Calculated properties

Task: estimate the r²SCAN+rVV10 on rev-vdW-DF2 geometries result for an ordered monolayer of the carboxylic acid C19H38O2 (R-COOH → RCOO* + ½ H2, R = octadecyl) on pristine Pt(111) (remark: not checked against measurements; a small difference, which magnifies errors).
Answer: ΔE<sub>rxn</sub> per additional molecule for a coverage change from 3.75 to 4.28 nm⁻² (exothermic if negative) -2.5 eV and ΔE<sub>rxn</sub> per additional molecule for a coverage change from 4.28 to 5.00 nm⁻² (exothermic if negative) -1.4 eV

Task: estimate the G0W0 from r²SCAN + r²SCAN+rVV10 relaxation energies result for Bi on Al's site in Al4Sb3As in P-43m (an ordered alloy) (remark: spin-orbit coupling matters here, and is left out; a charge may not be stable; not converged with the cell's size; not checked against measurements).
Answer: (2+/+) double donor level above the valence band 0.22 eV

Q: What does RPBE on r²SCAN geometries give for the recoil ejection of InBr from the surface of initially bare amorphous InGaZnO4, then modified (O replaced by 2 Br: 3.4 per nm²) (kick along the outward normal to the group InBr as a whole, which has 3 In-O and 2 In-Br bonds to the surface and whose In lies 1.86 Å below the highest atom, 1.16 nm² cell at 0 K) (remark: not checked against measurements; a learned potential made the glass)?
A: The frozen-geometry removal energy E<sub>rem</sub> of neutral InBr is 4.71 eV.

Q: What does DFT-PBEsol give for a single Ir adatom at a B step (with a triangular microfacet), with Co in every second site of its edge, of Ir(111) (remark: the adatom is metastable, as it's lower once it enters or rearranges the surface; the added element's arrangement is assumed)?
A: The adatom energy at the step bottom relative to the terrace is -1.045 eV.